Calculated properties

According to PBEsol, a lone ruthenium adatom on a pseudomorphic Pt monolayer film on W(110) (remark: the same calculation in r2SCAN+rVV10 missed its lab check on metal adatoms; the added element's arrangement is assumed) has an E_ads (vs. isolated atom, negative = bound) of -4.849 eV.
According to RPBE, Ta_1 on Cu(111) (remark: the same calculation in r2SCAN+rVV10 missed its lab check on metal adatoms) has an E_ads (vs. isolated atom, negative = bound) of -3.331 eV.
At the r2SCAN+rVV10 level, a single Mo adatom on a coherently strained Pt bilayer on a substrate of Ru(0001) (remark: this method missed its lab check on metal adatoms; the adatom is metastable, as it's lower once it enters or rearranges the surface; functionals disagree on its spin; the added element's arrangement is assumed) shows an E_ads (vs. isolated atom, negative = bound) of -4.128 eV.
According to PBEsol, one Ir atom adsorbed on the bare (0001) surface of α-Al2O3 (remark: the same calculation in r2SCAN+rVV10 missed its lab check on metal adatoms) has an E_ads (vs. isolated atom, negative = bound) of -2.521 eV.